DFT results

At the PBEsol+DMFT level, Mn6HfGe6 in P6/mmm shows a largest lasting moment of a d shell in the paramagnet of 1.814 μB and a largest instantaneous moment of a d shell of 2.557 μB.
According to PBEsol+DMFT, Rh3Ni in Pm-3m has a largest lasting moment of a d shell in the paramagnet of 0.295 μB and a largest instantaneous moment of a d shell of 1.306 μB.
According to PBEsol+DMFT, alpha-PbCl2-type MnF2 (remark: not the ground state) has a largest lasting moment of a d shell in the paramagnet of 4.928 μB and a largest instantaneous moment of a d shell of 4.935 μB.
At the PBEsol+DMFT level, FePd2Cu in I4/mmm shows a largest lasting moment of a d shell in the paramagnet of 2.869 μB and a largest instantaneous moment of a d shell of 2.985 μB.
At the PBEsol+DMFT level, Rh2MnSc in Fm-3m shows a largest lasting moment of a d shell in the paramagnet of 3.999 μB and a largest instantaneous moment of a d shell of 4.096 μB.
According to PBEsol+DMFT, the Co3FeGe (001) surface in Cmcm (thickness t = 4.0 Å) has a largest lasting moment of a d shell in the paramagnet of 2.686 μB and a largest instantaneous moment of a d shell of 2.857 μB.
According to PBEsol+DMFT, the (110) surface of WRu2Zn in Fm-3m (4.3 Å film) has a largest lasting moment of a d shell in the paramagnet of 0.136 μB, a largest instantaneous moment of a d shell of 1.513 μB and a mass enhancement of the quasiparticles of 1.169.
According to PBEsol+DMFT, NiK2Br5 in P4/mmm has a largest lasting moment of a d shell in the paramagnet of 0.671 μB and a largest instantaneous moment of a d shell of 1.373 μB.
At the PBEsol+DMFT level, the neutral V_Ni defect in Al4NiCo3 in P4/mmm (cell size N_atoms = 32) shows a largest lasting moment of a d shell in the paramagnet of 0.213 μB and a largest instantaneous moment of a d shell of 1.343 μB.
At the PBEsol+DMFT level, AgNi4Zr in F-43m shows a largest lasting moment of a d shell in the paramagnet of 0.106 μB and a largest instantaneous moment of a d shell of 1.013 μB.
At the PBEsol+DMFT level, Ni4MgAs2 in P4_2/mnm shows a largest lasting moment of a d shell in the paramagnet of 0.071 μB, a largest instantaneous moment of a d shell of 0.987 μB and a mass enhancement of the quasiparticles of 1.386.
According to PBEsol+DMFT, the GaCoMn (110) surface in I4mm (thickness t = 6.3 Å) has a largest lasting moment of a d shell in the paramagnet of 3.467 μB and a largest instantaneous moment of a d shell of 3.636 μB.
According to PBEsol+DMFT, SnNiO3 in R-3 has a largest lasting moment of a d shell in the paramagnet of 1.887 μB and a largest instantaneous moment of a d shell of 1.919 μB.
According to PBEsol+DMFT, Al3Cu2Rh in P4/mmm has a largest lasting moment of a d shell in the paramagnet of 0.069 μB and a largest instantaneous moment of a d shell of 1.082 μB.
At the PBEsol+DMFT level, the Fe_Cr defect (next to 3 Al and 9 Cr) in Al8Cr5 in R3m (1/10 substitution) shows a largest lasting moment of a d shell in the paramagnet of 1.031 μB and a largest instantaneous moment of a d shell of 2.243 μB.
At the PBEsol+DMFT level, a two-dimensional (2D) nanosheet of MnAsSe4 shows a largest lasting moment of a d shell in the paramagnet of 2.557 μB and a largest instantaneous moment of a d shell of 2.923 μB.